DFT results

r²SCAN+D3(BJ)-ATM+SOC gives CuAuRb2Se2 [C2/m] (+2% axial strain along [001] at fixed cross-section) an energy relative to the unstrained cell of 1.958 meV/atom and a uniaxial stress, positive in tension of 0.903 GPa. DFT-PBEsol gives Pd2Re [Cmcm] a calculated band gap of 0.0 eV. DFT-HSE06 gives zinc blende indium monophosphide (ε_[110] = +1.6%, uniaxial) a calculated band gap of 1.3 eV. Experimentally, unstrained InP (zincblende, F-43m) has a band gap of 1.34 eV (300 K, direct). DFT-PBEsol gives CuSr6N [C2/m] (lattice fixed to that of Sr6AuN) (remark: without LO-TO splitting) a highest zone-center phonon of 242 cm⁻¹.